DFT results

Calculations on a Pt(Si) center in silicon (charge +1, spin 1/2, about C3v symmetry, nucleus: Si with 4 Si at 2.35 to 2.36 Å, 3.8 Å from the atom with the most spin, mean of 3 alike) with DD-PBE0 on HSE06 geometries yield a Voronoi spin population of the atom of 0.028 electrons.
Calculations on the H(i)-As(Si) complex in 4H-silicon carbide (4H polytype, charge +1, spin 1/2, on the quasi-cubic site of Si, about Cs symmetry, nucleus: Si with 4 C at 1.87 to 1.88 Å and 1 H at 2.10 Å, 3.23 Å from the atom with the most spin, mean of 2 alike) with PBEsol on HSE06 geometries (remark: this charge is never the stable one) yield a Voronoi spin population of the atom of 0.010 electrons.